Relaxed structures from a DFT study of these cases:
- HfCl4 adsorbed on a full inhibitor layer of ethanol (bound by EtOH + OH* → C2H5O* + H2O; 3.4 per nm²) on amorphous MoO3 with 4.1 OH per nm² (a model of molybdenum's native oxide)
- the reaction O-H* + HfCl4 → O-HfCl3* + HCl at a full inhibitor layer of ethanol (bound by EtOH + OH* → C2H5O* + H2O; 3.4 per nm²) on amorphous MoO3 with 4.1 OH per nm² (a model of molybdenum's native oxide)
- the reaction [C2H5O]* + HfCl4 → Cl* + [C2H5O]HfCl3 at a full inhibitor layer of ethanol (bound by EtOH + OH* → C2H5O* + H2O; 3.4 per nm²) on amorphous MoO3 with 4.1 OH per nm² (a model of molybdenum's native oxide)
- HfCl4 adsorbed on a full inhibitor layer of ethanol (bound by EtOH + OH* → C2H5O* + H2O; 3.4 per nm²), less one molecule per cell, on amorphous MoO3 with 4.1 OH per nm² (a model of molybdenum's native oxide)
- the reaction O-H* + HfCl4 → O-HfCl3* + HCl at a full inhibitor layer of ethanol (bound by EtOH + OH* → C2H5O* + H2O; 3.4 per nm²), less one molecule per cell, on amorphous MoO3 with 4.1 OH per nm² (a model of molybdenum's native oxide)
- the reaction [C2H5O]* + HfCl4 → Cl* + [C2H5O]HfCl3 at a full inhibitor layer of ethanol (bound by EtOH + OH* → C2H5O* + H2O; 3.4 per nm²), less one molecule per cell, on amorphous MoO3 with 4.1 OH per nm² (a model of molybdenum's native oxide)

They can include metastable forms and reference structures, such as a clean host or a free molecule. Learned potentials proposed many of the starting structures, and made any amorphous part.

A slab (C8Cl4H22HfMo24O75), relaxed in r2SCAN+rVV10 with the first 43 atoms held:
134
Lattice="13 0 0 -6.5 11.2583 0 0 0 27.5" pbc="T T F"
O -2.151 4.494 6
O -0.95 9.185 7.229
O 8.567 1.091 7.396
Mo -2.117 4.834 7.626
O -1.539 6.527 7.747
O 6.435 5.624 7.984
O 9.152 5.327 8.115
O -0.499 4.087 8.322
O 10.257 3.019 8.43
O 5.813 8.746 8.506
O 2.169 2.164 8.592
O 3.189 4.625 8.637
Mo -1.074 8.255 8.609
O 0.763 7.199 8.722
Mo 8.963 1.84 8.828
O 2.924 8.847 8.979
O 7.749 3.328 9.081
Mo 7.602 5.463 9.164
O -2.623 8.65 9.317
O 4.824 2.537 9.488
Mo 2.947 3.269 9.6
O 0.022 9.267 9.84
O 9.829 0.616 9.915
O -0.38 1.605 9.937
O 7.693 7.056 9.885
Mo 1.635 8.255 9.87
Mo -0.291 3.282 9.985
O -5.095 9.765 10.029
O 7.378 1.193 10.089
Mo 6.277 8.704 10.109
O -2.503 11.09 10.23
Mo 6.331 2.698 10.397
O 1.331 3.843 10.587
O 6.424 4.612 10.554
O -1.199 6.78 10.633
O 5.244 7.024 10.683
O 5.21 9.742 10.907
Mo -3.538 9.984 10.949
O 9.081 5.018 10.977
O -1.529 3.874 11.064
O 2.178 7.141 11.236
O 3.85 4.557 11.278
O 2.118 9.838 11.312
O 3.026 2.057 11.45
Mo 9.034 0.244 11.619
O 9.085 2.463 11.725
Mo 4.886 5.778 11.897
O -2.742 8.561 11.962
O 5.972 2.447 12.054
Mo 9.685 4.054 12.286
Mo -1.503 7.236 12.262
O -4.076 10.901 12.351
O 6.995 8.295 12.45
O 10.308 0.184 12.697
O 0.165 7.809 12.703
O 7.527 0.484 12.8
O -2.089 5.716 12.931
Mo 2.764 1.719 13.138
O 0.851 2.037 13.066
O 6.117 5.119 13.057
O 3.907 6.707 13.083
Mo 1.979 7.256 13.216
O 11.078 3.041 13.525
O 4.566 0.781 13.576
O 8.615 4.419 13.633
O 3.313 3.13 13.862
Mo 6.311 1.167 13.954
O 1.492 5.905 14.088
Mo 7.006 8.36 14.185
O 2.277 8.591 14.249
Mo -0.545 2.21 14.277
O -1.82 7.984 14.377
O 6.741 2.806 14.574
O -4.592 9.203 14.729
H -2.258 10.723 14.724
O 7.123 6.67 14.843
O 11.975 0.631 14.929
O 2.201 0.78 14.93
Mo 6.819 4.748 14.859
O 5.593 9.216 14.869
H 2.865 9.643 15.149
O 6.588 0.206 15.302
O -0.033 3.153 15.577
O 5.339 4.692 15.64
O -2.421 10.38 15.626
O 3.335 10.332 15.737
H -1.31 5.582 15.844
Mo -2.093 8.387 16.047
O 7.881 4.668 16.366
Mo 5.004 10.466 16.39
Mo -4.253 10.973 16.369
H -2.688 4.759 16.592
C -1.977 5.58 16.711
Cl 3.459 6.679 16.712
O -2.794 6.787 16.682
O -6.005 10.624 16.661
O -0.579 8.459 16.759
H 5.26 2.107 16.853
O -3.576 9.236 17.251
O 11.277 0.592 17.532
O 4.986 9.132 17.542
O 2.641 0.747 17.637
H -0.164 1.881 17.796
O 6.463 6.525 17.779
H 6.853 0.434 17.9
C 5.514 2.122 17.92
H -0.582 4.592 17.973
C -1.205 5.488 18.002
O 6.568 3.059 18.103
Mo 7.027 4.853 18.115
H -0.535 6.34 18.125
H 5.166 0.039 18.221
C 5.954 0.766 18.417
C 11.99 1.501 18.376
H -4.277 7.688 18.401
H 4.635 2.495 18.454
C -4.07 8.751 18.529
H 11.302 2.327 18.573
Hf 4.722 7.38 18.63
H -5.015 9.258 18.718
H -1.881 5.431 18.857
O 8.312 4.982 19.178
H -2.118 8.504 19.412
H -6.386 11.246 19.417
H 6.146 0.794 19.49
C 12.427 0.804 19.641
Cl 5.033 4.984 19.606
C -3.065 9.007 19.62
H -2.878 10.075 19.742
Cl 2.756 7.707 19.897
H 11.574 0.399 20.185
H -0.059 1.525 20.279
Cl 6.109 8.347 20.348
H -3.46 8.618 20.56

A slab (C8H22Mo24O75), relaxed in r2SCAN+rVV10 with the first 43 atoms held:
129
Lattice="13 0 0 -6.5 11.2583 0 0 0 27.5" pbc="T T F"
O -2.151 4.494 6
O -0.95 9.185 7.229
O 8.567 1.091 7.396
Mo -2.117 4.834 7.626
O -1.539 6.527 7.747
O 6.435 5.624 7.984
O 9.152 5.327 8.115
O -0.499 4.087 8.322
O 10.257 3.019 8.43
O 5.813 8.746 8.506
O 2.169 2.164 8.592
O 3.189 4.625 8.637
Mo -1.074 8.255 8.609
O 0.763 7.199 8.722
Mo 8.963 1.84 8.828
O 2.924 8.847 8.979
O 7.749 3.328 9.081
Mo 7.602 5.463 9.164
O -2.623 8.65 9.317
O 4.824 2.537 9.488
Mo 2.947 3.269 9.6
O 0.022 9.267 9.84
O 9.829 0.616 9.915
O -0.38 1.605 9.937
O 7.693 7.056 9.885
Mo 1.635 8.255 9.87
Mo -0.291 3.282 9.985
O -5.095 9.765 10.029
O 7.378 1.193 10.089
Mo 6.277 8.704 10.109
O -2.503 11.09 10.23
Mo 6.331 2.698 10.397
O 1.331 3.843 10.587
O 6.424 4.612 10.554
O -1.199 6.78 10.633
O 5.244 7.024 10.683
O 5.21 9.742 10.907
Mo -3.538 9.984 10.949
O 9.081 5.018 10.977
O -1.529 3.874 11.064
O 2.178 7.141 11.236
O 3.85 4.557 11.278
O 2.118 9.838 11.312
O 3.042 2.062 11.46
Mo 9.024 0.252 11.623
O 9.075 2.453 11.687
Mo 4.898 5.769 11.885
O -2.729 8.575 11.97
O 5.969 2.449 12.056
Mo 9.673 4.035 12.281
Mo -1.51 7.231 12.259
O 7.112 8.235 12.348
O -4.079 10.911 12.345
O 10.32 0.195 12.67
O 0.168 7.744 12.736
O 7.544 0.529 12.85
O -2.128 5.736 12.94
Mo 2.753 1.705 13.14
O 0.871 2.05 13.065
O 6.128 5.143 13.078
O 3.909 6.671 13.081
Mo 1.946 7.086 13.216
O 11.062 3.058 13.509
O 4.577 0.736 13.601
O 8.59 4.38 13.61
O 3.35 3.086 13.891
O 1.469 5.614 13.877
Mo 6.29 1.21 13.975
Mo 7.111 8.35 14.079
Mo -0.548 2.233 14.27
O -1.799 8.021 14.391
O 2.191 8.232 14.465
O 6.541 2.9 14.604
O -4.526 9.254 14.617
O 5.652 9.175 14.652
O 7.306 6.677 14.827
O 11.992 0.673 14.909
Mo 6.797 4.817 14.875
H -2.209 10.738 14.866
O 2.197 0.765 14.957
H 2.808 9.548 15.109
O 6.593 0.299 15.354
O 3.306 10.34 15.464
O -0.039 3.18 15.574
O 5.359 5.004 15.698
H -1.202 5.645 15.697
O -2.414 10.371 15.752
Mo -2.105 8.358 16.062
O 7.974 4.492 16.299
Mo 4.935 10.275 16.281
H -2.528 4.69 16.366
Mo -4.314 10.916 16.358
C -1.871 5.541 16.556
O -2.756 6.7 16.615
O -6.043 10.496 16.58
O -0.607 8.428 16.816
H 5.045 1.654 17.189
O 4.845 8.866 17.185
O -3.708 9.087 17.202
O 11.231 0.328 17.53
H -0.225 1.668 17.581
O 2.523 0.638 17.686
H -0.442 4.525 17.749
H 8.258 7.379 17.717
C -1.1 5.39 17.843
O 6.875 2.194 17.918
H -0.226 10.868 17.922
Mo 7.81 3.764 18.045
H -0.477 6.265 18.031
C 5.572 1.625 18.146
C 11.97 1.323 18.236
C -4.496 8.342 18.167
H 7.578 8.897 18.322
H 11.278 2.151 18.405
C 5.728 0.212 18.646
O 9.357 3.462 18.675
H -1.775 5.229 18.683
H -1.762 11.034 18.788
H 5.036 2.265 18.852
O 7.02 4.868 19.051
H -2.789 7.639 19.274
H -6.308 11.195 19.341
C 12.501 0.759 19.532
C -3.724 8.173 19.451
H 6.257 0.195 19.6
H -3.499 9.141 19.902
H 0.042 1.541 20.067
H 11.686 0.404 20.164
H -4.32 7.589 20.155
